With HSE06 hybrid DFT, we obtain for Te on Ga's site in Ga2GeTe in I-42d a transition level above valence band (+1/0) of 0.24 eV, a transition level below conduction band (+1/0) of 0.89 eV, a transition level above valence band (0/-1) of 0.55 eV and a transition level below conduction band (0/-1) of 0.58 eV.

Calculations on the Mössbauer signal from 193Ir nuclei in IrMo₂Ta₃ in Cmmm with r2SCAN meta-GGA yield a quadrupole splitting (Ir) of 4.12 mm/s, a field gradient Vzz (Ir) of 26.7 ×10²¹ V/m² and a field gradient's asymmetry (Ir) of 0.09.

Calculations on Ga₃NiCo₂Hf₃ in P-62m with r2SCAN meta-GGA yield a mean spins with what they induce (Co) of 0.50 μB.

With r²SCAN with HSE06 band edges, we obtain for N_O in stillwellite-type LaSiBO₅ in P3₁ (Wyckoff 3a (0.33, 0.14, 0.31), at the chemical potential limit that most favors the defect) a formation energy with Fermi level in mid gap of 1.23 eV.

With r2SCAN meta-GGA, we obtain for neutral V_Sn in SnAgPr in P6₃mc (Sn-rich limit) (remark: ends as Ag on Sn's site, 3.3 Å from a vacancy of Ag) a formation energy of 2.7 eV.

With GW (G₀W₀@r²SCAN), we obtain for Pd₄Ti₂HfSb₄ in I-42m a calculated band gap with spin-orbit coupling of 0.76 eV.

Calculations on IrRuO₄ in Cmmm with r2SCAN meta-GGA yield a field gradient Vzz (Ir) of -14.0 ×10²¹ V/m² and a field gradient's asymmetry (Ir) of 0.79.

With r²SCAN+rVV10, we obtain for TaHgCs₂Br₆ in Pmmn a quadrupole coupling size (Hg) of 31.7 MHz, a highest NQR line (Hg) of 15.9 MHz and a field gradient's asymmetry (Ta) of 0.08.

Calculations on Zr₂CeLiN₄ in Cmcm with r2SCAN meta-GGA yield a field gradient Vzz (Li) of -0.03 ×10²¹ V/m², a field gradient Vzz (Zr) of -2.90 ×10²¹ V/m², a field gradient's asymmetry (Zr) of 0.69, a quadrupole coupling size (Zr) of 12.3 MHz and a highest NQR line (Zr) of 3.43 MHz.

With r²SCAN + SOC, we obtain for VZr₆Te₂ in P-62m a magnetic anisotropy constant of 0.21 MJ/m³ and a magnetic anisotropy energy of 0.26 meV per magnetic atom.

Calculations on GaFeMn in I4mm with r²SCAN + SOC yield an orbital moments (spins along c, Mn) of 0.012 μB, an orbital moments (spins along c, Fe) of 0.059 μB, an orbital moments (spins along c, Ga) of -0.003 μB, an orbital moments (spins along a, Mn) of 0.008 μB, an orbital moments (spins along a, Fe) of 0.074 μB and an orbital moments (spins along a, Ga) of -0.002 μB.

Calculations on LaCo2Ge2 in I4/mmm with r²SCAN + SOC yield a magnetic anisotropy constant of 0.44 MJ/m³ and a magnetic anisotropy energy of 0.12 meV per magnetic atom.

With r²SCAN + SOC, we obtain for IrRh₂Ni₂ in R-3m an orbital moments (spins along c, Rh) of 0.015 μB and an orbital moments (spins along a, Rh) of 0.021 μB.

With r²SCAN with HSE06 band edges, we obtain for interstitial O in tetragonal BaTiO3 in P4mm (remark: By its imaginary polar vibration the perfect crystal would distort at 0 K, and these numbers are for the undistorted form) a zero phonon line (electron capture at charge +1) of 2.48 eV, a relaxation energy (electron capture at charge +1) of 0.94 eV, a mean phonon energy (electron capture at charge +1) of 89 meV, an emission peak if radiative (electron capture at charge +1) of 1.54 eV and an emission width at 300 K (electron capture at charge +1) of 0.70 eV.

With HSE06 hybrid DFT, we obtain for Pa₄LiO₁₀ in I4/m a sizes of the largest moments within atomic spheres (Pa) of 0.43 μB.

With HSE06 hybrid DFT, we obtain for Co_Cu in ordered CuIn₀.₅Ga₀.₅TeSe in C2 (crystallographic site 2b, atomic coordinates (0, 0.27, 0.5)) a transition level above valence band (+1/0) of 0.49 eV and a transition level below conduction band (+1/0) of 0.49 eV.